First-principles data

r2SCAN+rVV10 predicts that Si₃S₄ (P2₁2₁2₁, orthorhombic) has a ΔE_f of -0.6 eV atom⁻¹. DFT-r2SCAN gives TaRh (P4/mmm, tetragonal) a G of 88 GPa and an E of 238 GPa. DFT-r2SCAN predicts that Y₂Sc₃Ni₃ (P3̄m1, trigonal) has a volumetric mass density of 4.99 g/cc, an energy above the lowest-energy combination of other phases of 122 meV atom⁻¹, a cohesive energy of 4.51 eV atom⁻¹ and a total DOS at the Fermi energy of 0.77 per eV per atom. DFT-r2SCAN gives CoS₂ (P6₃/mmc, hexagonal) a volumetric mass density of 4.40 g/cc, an energy above the lowest-energy combination of other phases of 109 meV atom⁻¹, a cohesive energy of 3.90 eV atom⁻¹ and a total DOS at the Fermi energy of 0.22 per eV per atom. When CoS2 (cattierite, Pa-3) is measured, the density is 4.8 g/cm³. r2SCAN+rVV10 gives Pb₃S (I4/mmm, tetragonal) a net spin moment of 0.0 μB per atom. r2SCAN+rVV10 gives TlGaSe2 (P41212) a G of 9 GPa and an E of 25 GPa. DFT-r2SCAN gives Ba4PbC3 (C2/m) a volumetric mass density of 5.03 g/cc, an energy above the lowest-energy combination of other phases of 17 meV atom⁻¹ and a cohesive energy of 4.57 eV atom⁻¹. DFT-r2SCAN predicts that MoPdAg₂ (P1̄, triclinic) has a volumetric mass density of 10.75 g/cc, an energy above the lowest-energy combination of other phases of 35 meV atom⁻¹, a cohesive energy of 3.89 eV atom⁻¹ and a total DOS at the Fermi energy of 0.39 per eV per atom.